Compound, Case, Theory, Remark, Result
stack of Al-doped HfO2/SiO2 on Si(001), "interface 2, the first interface of SiO2 with HfO2", HSE06, one small model of the interface; this method missed its lab check, "valence band offset, EV(a-SiO2) − EV(a-HfO2) -0.26 eV; CBO, CBM of a-HfO2 minus CBM of a-SiO2 -1.66 eV"
a stack of SiO2 on relaxed Si0.75Ge0.25(001), interface 1, r²SCAN, one small model of the interface; the alloy is an ordered stand-in; the same calculation in HSE06 missed its lab check, height of the Si0.75Ge0.25 valence band maximum above that of amorphous SiO2 3.56 eV; height of the amorphous SiO2 conduction band edge above that of Si0.75Ge0.25 2.13 eV